DFT results

At the PBEsol on HSE06 geometries level, a defect pair of a substitutional Be impurity at the Ga site and a substitutional Ca impurity at the Ga site (Be_Ga–Ca_Ga) in GaN (charge -1, spin 1/2, about C1 symmetry, nucleus: Ga with 4 N at 1.91 to 1.98 Å, 1.98 Å from the atom with the most spin) (remark: the isotropic part lacks core polarization) shows an isotropic ⁶⁹Ga hyperfine coupling a of -69.1 MHz and an axial ⁶⁹Ga hyperfine coupling b (A∥ = a + 2b) of -2.51 MHz.